A neutral Cu vacancy in CuInSSe (space group Pmm2) (32-atom cell, from the pure elements) was studied in MS2 (remark: doubtful: it includes the strain energy of another functional's geometry), where its formation energy equals 0.25 eV.
Within r2SCAN+D3(BJ), a neutral selenium vacancy (site 2 of 2) in gamma-InSe (28-atom supercell, Se-rich conditions) is found to have a formation energy of 2.63 eV.
Within PBE+D3, a neutral tellurium vacancy in Cu3TeS3Cl (space group R3m, no. 160) (32-site supercell, all Δμ = 0 relative to the elemental phases) (remark: doubtful: it includes the strain energy of another functional's geometry) is found to have a formation energy of 1.95 eV.
A neutral aluminum vacancy in TiAl (space group P-6m2, no. 187) (36-atom supercell, Al-rich conditions) was studied in PET-OMat-S (machine-learned potential), where its formation energy equals 2.45 eV.
A neutral nitrogen vacancy (site 1 of 8) in ZrGe2Si3N8 (space group Pm, no. 6) (42-site supercell, all Δμ = 0 relative to the elemental phases) was studied in LDA (remark: doubtful: it includes the strain energy of another functional's geometry), where its formation energy equals 4.02 eV.
Within LDA, a neutral Ti vacancy in NbTiS4 (space group P-6m2) (24-atom cell, from the pure elements) (remark: doubtful: it includes the strain energy of another functional's geometry) is found to have a formation energy of 5.68 eV.
Within SevenNet-0 (machine-learned potential), neutral gallium on the phosphorus site (next to 1 Al and 3 Ga) in GaAlP2 (space group R3m, no. 160) (28-site supercell, all Δμ = 0 relative to the elemental phases) is found to have a formation energy of 1.61 eV.
Neutral arsenic on the ruthenium site in RuAsP (space group Pmn21, no. 31) (24-site supercell, all Δμ = 0 relative to the elemental phases) was studied in PET-MAD-S 1.6 (machine-learned potential), where its formation energy equals 3.62 eV.
A neutral fluorine interstitial in Li2HfMoO6 (space group R3, no. 146) (40-site supercell, all Δμ = 0 relative to the elemental phases) was studied in PBEsol, where its formation energy equals -0.29 eV.
Within PBEsol, a neutral Sr vacancy in SrCu2Sb2 (space group P4/nmm) (30-atom cell, from the pure elements) is found to have a formation energy of 3.41 eV.
A neutral tungsten vacancy in WCu (space group P4/mmm, no. 123) (W-rich chemical potentials, 32 atoms per supercell, biaxial ε_∥ = -3% in (001)) was studied in MACE-MPA-0 (machine-learned potential), where its formation energy equals 0.22 eV.
Within MACE-MPA-0 (machine-learned potential), a neutral lead vacancy in Sr2In2GaPb (space group P3m1, no. 156) (24-site supercell, all Δμ = 0 relative to the elemental phases) is found to have a formation energy of 0.94 eV.